Computed values

DFT-r2SCAN gives Mo5Nb (space group C2/m) a mean distance from Mo to its 8 nearest neighbours of 2.745 Å.